First-principles data

## Si vacancy near the interface of nitrided SiO2 on 4H-SiC(11-20), 2.2 Å into the 4H-SiC from interface 1
r²SCAN results
remark: one site in one model; a metastable level in HSE06; a broken-symmetry spin state; the same calculation in HSE06 missed its lab check
transition level above valence band of 4H-SiC (-1/-2): 1.79 eV